HSE06 run on C12H18BBrN3P (P-1) finished: calculated VBM–CBM gap = 4.3 eV
HSE06 run on MnSnSb2O8 (Cmmm, no. 65) finished: calculated VBM–CBM gap = 0.7 eV
HSE06 run on Li2NbBr6 (R-3, no. 148) finished: calculated VBM–CBM gap = 1.3 eV
HSE06 run on ordered Zr0.5Ti0.5GeTe (P4mm, no. 99) finished: calculated VBM–CBM gap = 0.0 eV